Computed values

Within DFT (r2SCAN), an O atom (bonded to 1 In, 1 Ga and 1 Zn; 2.07 Å from the defect) at an O vacancy holding two H (charge +2; as one H on metal and a hydroxyl; the missing O was bonded to 2 Ga and 2 Zn; nearest metals Ga at 1.8 Å, Ga at 1.9 Å, Zn at 2.6 Å, Zn at 3.4 Å and Zn at 3.6 Å) in a-InGaZnO4 at a low density of 5.24 g/cm³ (remark: such values missed their lab check; a learned potential made the glass; includes a lasting rearrangement of the glass) is found to have an oxygen-17 quadrupolar coupling C_Q of 3.28 MHz and an electric-field-gradient (EFG) asymmetry η of 0.38. Within r²SCAN with semicore states, an O atom (bonded to 1 Ga and 2 Zn at 1.81 to 1.96 Å) in amorphous mixed oxide of indium, gallium and zinc in the atomic proportions 1:1:2 (pristine, quenched model 2) (remark: such values missed their lab check; a learned potential made the glass) is found to have an oxygen-17 quadrupolar coupling C_Q of 4.85 MHz. An O atom (bonded to 2 In and 2 Zn at 1.96 to 2.21 Å) in amorphous In-Ga-Zn oxide (In:Ga:Zn = 4:2:3) (defect-free, quenched sample 2) was studied in DFT (r2SCAN) (remark: such values missed their lab check; a learned potential made the glass), where its oxygen-17 quadrupolar coupling C_Q equals -2.87 MHz and its electric-field-gradient (EFG) asymmetry η equals 0.72. An O atom (bonded to 1 In, 1 Ga and 2 Zn at 1.85 to 2.63 Å) in amorphous mixed oxide of indium, gallium and zinc in the atomic proportions 2:2:1 (pristine, quenched model 4) was studied in DFT (r2SCAN) (remark: such values missed their lab check; a learned potential made the glass), where its oxygen-17 quadrupolar coupling C_Q equals -3.58 MHz and its electric-field-gradient (EFG) asymmetry η equals 0.80.